Calculated properties

Ba2CdAs2 (Cmc21), holes; r²SCAN + SOC (remark: The undoped crystal's own electrons and holes change the coefficient by 10 μV/K or more up to 10¹⁸ per cm³ at 900 K, and the second set's often at heavier doping and lower temperature too. Those values hang on the gap, and on giving electrons and holes the same relaxation time. r2SCAN usually makes a gap too narrow. HSE06 gives these bands a gap of 1.03 eV); (PF/τ)_max (600 K): 15 ×10¹⁰ W/(m K² s)
Sr₅Si₂N₆ (#15), electrons in the conduction band; HSE06 + SOC; (PF/τ)_max (900 K): 12 ×10¹⁰ W/(m K² s)
AuAsTeO₆ (#163), holes; r²SCAN + SOC (remark: The undoped crystal's own electrons and holes change the coefficient by 10 μV/K or more up to 10²¹ per cm³ at 300 K, up to 10²¹ at 600 K and up to 10²¹ at 900 K, and the second set's often at heavier doping and lower temperature too. Those values, of which some even have their sign reversed, hang on the overlap, and on giving electrons and holes the same relaxation time. r2SCAN can close a real gap); (PF/τ)_max (600 K): 13 ×10¹⁰ W/(m K² s); (PF/τ)_max (900 K): 6.3 ×10¹⁰ W/(m K² s)
Lu2ZnO4 (C2/m), holes; HSE06 + SOC; (PF/τ)_max (300 K): 6.3 ×10¹⁰ W/(m K² s); (PF/τ)_max (600 K): 16 ×10¹⁰ W/(m K² s); (PF/τ)_max (900 K): 25 ×10¹⁰ W/(m K² s)
BiBa₄SbO (#107), electrons in the conduction band; HSE06 + SOC; (PF/τ)_max (600 K): 9.9 ×10¹⁰ W/(m K² s); (PF/τ)_max (900 K): 23 ×10¹⁰ W/(m K² s)
TiSnF6 (C2/c), holes; HSE06 + SOC; (PF/τ)_max (600 K): 24 ×10¹⁰ W/(m K² s); (PF/τ)_max (900 K): 26 ×10¹⁰ W/(m K² s)
SC16 GaAs (Pa-3), holes; HSE06 + SOC; (PF/τ)_max (300 K): 4.0 ×10¹⁰ W/(m K² s); (PF/τ)_max (600 K): 14 ×10¹⁰ W/(m K² s); (PF/τ)_max (900 K): 29 ×10¹⁰ W/(m K² s)
Mo₂WS₆ (#156), electrons in the conduction band; HSE06 + SOC; (PF/τ)_max (300 K): 15 ×10¹⁰ W/(m K² s); (PF/τ)_max (600 K): 42 ×10¹⁰ W/(m K² s); (PF/τ)_max (900 K): 64 ×10¹⁰ W/(m K² s)
antiperovskite PbYb₃O, electrons in the conduction band; HSE06 + SOC; (PF/τ)_max (300 K): 19 ×10¹⁰ W/(m K² s); (PF/τ)_max (600 K): 28 ×10¹⁰ W/(m K² s); (PF/τ)_max (900 K): 28 ×10¹⁰ W/(m K² s)
In₅Bi₃S₁₂ (#12), holes; r²SCAN + SOC; (PF/τ)_max (900 K): 8.4 ×10¹⁰ W/(m K² s)
Ag2CuSbS4 (I-42m), holes; HSE06 + SOC; (PF/τ)_max (300 K): 10 ×10¹⁰ W/(m K² s); (PF/τ)_max (600 K): 32 ×10¹⁰ W/(m K² s); (PF/τ)_max (900 K): 53 ×10¹⁰ W/(m K² s)
BiSb₃Te₃S₃ (#8), holes; HSE06 + SOC; maximum power factor divided by relaxation time at 600 K with a Seebeck coefficient magnitude of at least 100 μV/K: 24 ×10¹⁰ W/(m K² s)
Ca₃BO₃P (#194), holes; HSE06 + SOC; (PF/τ)_max (300 K): 45 ×10¹⁰ W/(m K² s); (PF/τ)_max (600 K): 65 ×10¹⁰ W/(m K² s); (PF/τ)_max (900 K): 73 ×10¹⁰ W/(m K² s)
KSb₂PO₁₂S₂ (#2), holes; r²SCAN + SOC (remark: The holes are so heavy that they may hop rather than move in bands, which the calculation assumes); (PF/τ)_max (900 K): 11 ×10¹⁰ W/(m K² s)
AlCuLa₂S₅ (#36), holes; r²SCAN + SOC; maximum power factor divided by relaxation time at room temperature with a Seebeck coefficient magnitude of at least 100 μV/K: 5.0 ×10¹⁰ W/(m K² s)
Cd₅Te₄S (#160), holes; r²SCAN + SOC (remark: The undoped crystal's own electrons and holes change the coefficient by 10 μV/K or more up to 10¹⁸ per cm³ at 600 K and up to 10¹⁹ at 900 K, and the second set's often at heavier doping and lower temperature too. Those values hang on the gap, and on giving electrons and holes the same relaxation time. r2SCAN usually makes a gap too narrow. HSE06 gives these bands a gap of 0.84 eV); (PF/τ)_max (300 K): 2.9 ×10¹⁰ W/(m K² s)
C6H8BKN4 (Cmc21), holes; HSE06 + SOC (remark: The holes are so heavy that they may hop rather than move in bands, which the calculation assumes); (PF/τ)_max (300 K): 6.7 ×10¹⁰ W/(m K² s)
AuSb₂S₂ (#11), holes; r²SCAN + SOC (remark: The undoped crystal's own electrons and holes change the coefficient by 10 μV/K or more up to 10²¹ per cm³ at 300 K, up to 10²¹ at 600 K and up to 10²¹ at 900 K, and the second set's often at heavier doping and lower temperature too. Those values hang on the overlap, and on giving electrons and holes the same relaxation time. r2SCAN can close a real gap. HSE06 gives these bands no gap); (PF/τ)_max (600 K): 0.17 ×10¹⁰ W/(m K² s); (PF/τ)_max (900 K): 0.32 ×10¹⁰ W/(m K² s)
Ba2Sn (Pnma), holes; HSE06 + SOC; maximum power factor divided by relaxation time at room temperature with a Seebeck coefficient magnitude of at least 100 μV/K: 3.7 ×10¹⁰ W/(m K² s); maximum power factor divided by relaxation time at 600 K with a Seebeck coefficient magnitude of at least 100 μV/K: 12 ×10¹⁰ W/(m K² s)
4H-tin diselenide, holes; r²SCAN + SOC (remark: The undoped crystal's own electrons and holes change the coefficient by 10 μV/K or more up to 10¹⁸ per cm³ at 600 K and up to 10¹⁹ at 900 K, and the second set's often at heavier doping and lower temperature too. Those values, of which some even have their sign reversed, hang on the gap, and on giving electrons and holes the same relaxation time. r2SCAN usually makes a gap too narrow. HSE06 gives these bands a gap of 1.03 eV); (PF/τ)_max (600 K): 38 ×10¹⁰ W/(m K² s)
sodium orthotitanate (#2), holes; r²SCAN + SOC (remark: The holes are so heavy that they may hop rather than move in bands, which the calculation assumes); (PF/τ)_max (900 K): 7.7 ×10¹⁰ W/(m K² s)
AuAgTeSe₃ (#11), holes; r²SCAN + SOC (remark: The undoped crystal's own electrons and holes change the coefficient by 10 μV/K or more up to 10¹⁹ per cm³ at 300 K, up to 10²⁰ at 600 K and up to 10²⁰ at 900 K, and the second set's often at heavier doping and lower temperature too. Those values hang on the overlap, and on giving electrons and holes the same relaxation time. r2SCAN can close a real gap. HSE06 gives these bands a gap of 0.28 eV); maximum power factor divided by relaxation time at 900 K with a Seebeck coefficient magnitude of at least 100 μV/K: 28 ×10¹⁰ W/(m K² s)
MoW₂S₆ (#156), electrons in the conduction band; HSE06 + SOC; (PF/τ)_max (300 K): 11 ×10¹⁰ W/(m K² s); (PF/τ)_max (600 K): 30 ×10¹⁰ W/(m K² s); (PF/τ)_max (900 K): 51 ×10¹⁰ W/(m K² s)
ScAg₂YO₄ (#164), electrons in the conduction band; HSE06 + SOC; maximum power factor divided by relaxation time at 600 K with a Seebeck coefficient magnitude of at least 100 μV/K: 11 ×10¹⁰ W/(m K² s); maximum power factor divided by relaxation time at 900 K with a Seebeck coefficient magnitude of at least 100 μV/K: 25 ×10¹⁰ W/(m K² s)